Task: estimate the DFT-HSE06 result for the thallium scandium protactinium sulfide Tl2Sc2PaS6 (C2/m, #12).
Answer: theoretical Eg^dir 1.70 eV

Task: estimate the DFT-r2SCAN result for K2Eu(CO3)2 (R-3m).
Answer: energy above the convex hull 10 meV atom⁻¹, cohesive energy Ec 5.41 eV atom⁻¹ and calculated density 3.57 g/cm³

Q: What does DFT-r2SCAN give for Ac1 Bi2 Br1 O4 (P4/mmm, #123)?
A: The electron DOS mass mde is 0.32 m₀, the electron effective density of states (Nc) at 300 K is 4.6e+18 cm⁻³, the gap to the next-higher conduction band is 1.90 eV, the hole eff. mass is 1.2 m₀, the hole DOS effective mass is 2.1 m₀ and the Nv at 300 K is 7.5e+19 cm⁻³.

Task: estimate the DFT-r2SCAN result for the strontium palladium silicide Sr2Pd3Si5 (Ibam, #72).
Answer: average volume per atom 18.3 Å³/atom

Task: estimate the DFT-r2SCAN result for the Ti-Ta-Ni-Pt compound TiTaNiPt (P4mm, #99).
Answer: reflectance at 450 nm 55 %, reflectance at 550 nm 55 %, reflectance at 633 nm 58 % and reflectance at 650 nm 58 %

Task: estimate the r2SCAN+rVV10 result for the cesium sodium plutonium chloride CsNa2PuCl6 (R3, #146).
Answer: magnetic moment 0.50 μB per atom

Q: What does DFT-r2SCAN give for the Mg-In-Sn compound MgIn4Sn (C2/c, #15)?
A: The ΔHf is -0.01 eV atom⁻¹.

Task: estimate the DFT-r2SCAN result for the scandium copper silicide Sc2Cu3Si (P63/mmc, #194).
Answer: Sc 3d PDOS per atom integrated over occupied states 2.0, occupied Sc 3d band centre relative to EF -2.18 eV, Cu 3d PDOS per atom integrated over occupied states 9.7, occupied Cu 3d band centre relative to EF -3.63 eV, Si 3p PDOS per atom integrated over occupied states 3.6 and occupied Si 3p band centre relative to EF -3.65 eV

Task: estimate the r2SCAN+rVV10 result for defect chalcopyrite MgGa2Se4.
Answer: mean Bader basin volume V_Bader of Mg 6.9 Å^3, mean Bader basin volume V_Bader of Ga 14.6 Å^3 and mean Bader basin volume V_Bader of Se 34.9 Å^3

Task: estimate the DFT-r2SCAN result for Cs2AgPdF6 (Fm-3m).
Answer: unscreened plasma frequency 1.78 eV, root-mean-square Fermi velocity 3.79 ×10⁵ m/s, λ × ρ0 61.1 ×10⁻¹⁶ Ω m² and spin polarization P of the electric current 100 %

Q: What does DFT-HSE06 give for Cs2AgBr3Cl (Amm2)?
A: The theoretical Eg^dir is 1.42 eV.

Task: estimate the DFT-r2SCAN result for the tantalum cobalt aluminum nitride Ta3CoAl2N (Fd-3m, #227).
Answer: shear modulus G 156 GPa, E 381 GPa, Poisson's coefficient ν 0.22, calculated density 11.8 g/cm³, incompressibility K 228 GPa and universal anisotropy index A^U 0.00

Q: What does r2SCAN+rVV10 give for CsAmS2 (R-3m)?
A: The magnetic moment is 1.50 μB per atom.

Task: estimate the r2SCAN+U result for Ca1 Mn1 O6 Te1 (P312, #149).
Answer: magnetic moment 0.00 μB per atom

Q: What does DFT-HSE06 give for Li2 Ni3 O8 Te1 (C2/m, #12)?
A: The theoretical Eg^dir is 2.07 eV and the theoretical band gap including spin-orbit coupling is 1.79 eV.

Task: estimate the DFT-r2SCAN result for the yttrium silver carbide Y2AgC (R-3m, #166).
Answer: ΔHf -0.33 eV atom⁻¹

Q: What does DFT-r2SCAN give for the Ta-Ru compound TaRu5 (P-62m, #189)?
A: The ε″ (interband, 0.5 eV) is 116, the ε″ (interband, 0.75 eV) is 107, the ε″ (interband, 1 eV) is 114, the ε″ (interband, 1.25 eV) is 73, the ε″ (interband, 1.5 eV) is 49 and the ε″ (interband, 2 eV) is 44.

Q: What does DFT-r2SCAN give for the calcium chromium nitride Ca6CrN5 (P63/mcm, #193)?
A: The Cr 3d PDOS per atom integrated over occupied states is 4.7, the VBM-referenced center of mass of the occupied Cr 3d partial DOS is -2.92 eV, the N 2p PDOS per atom integrated over occupied states is 4.7 and the VBM-referenced center of mass of the occupied N 2p partial DOS is -2.74 eV.

Q: What does DFT-r2SCAN give for the potassium thallium gallium fluoride K2TlGaF6 (R-3, #148)?
A: The K 3p PDOS per atom integrated over occupied states is 6.0, the VBM-referenced center of mass of the occupied K 3p partial DOS is -11.03 eV, the Tl 6s PDOS per atom integrated over occupied states is 1.8, the VBM-referenced center of mass of the occupied Tl 6s partial DOS is -1.88 eV, the Tl 6p PDOS per atom integrated over occupied states is 0.4 and the VBM-referenced center of mass of the occupied Tl 6p partial DOS is -2.95 eV.

Q: What does r2SCAN+U give for hexagonal RbNiF3?
A: The ΔHf is -2.65 eV atom⁻¹.

Task: estimate the DFT-r2SCAN result for the Sr-In-Sn compound Sr3In4Sn2 (C2/m, #12).
Answer: bulk modulus B0 36 GPa

Q: What does DFT-r2SCAN give for BaPd2SnAs (I4/mmm)?
A: The mean Bader basin volume V_Bader of Ba is 25.0 Å^3, the mean Bader basin volume V_Bader of Pd is 21.7 Å^3, the mean Bader basin volume V_Bader of Sn is 23.2 Å^3 and the mean Bader basin volume V_Bader of As is 21.3 Å^3.

Q: What does r2SCAN+U give for TlPbFeF6 (P3)?
A: The magnetic moment is 0.00 μB per atom.

Q: What does DFT-r2SCAN give for the Ba-La-Co compound BaLa2Co (R-3m, #166) (remark: elastically unstable)?
A: The stiffness matrix element C11 is 34.0 GPa, the stiffness matrix element C12 is 20.1 GPa, the stiffness matrix element C13 is 9.6 GPa, the stiffness matrix element C33 is 31.0 GPa, the stiffness matrix element C44 is 2.1 GPa and the stiffness matrix element C14 is 4.5 GPa.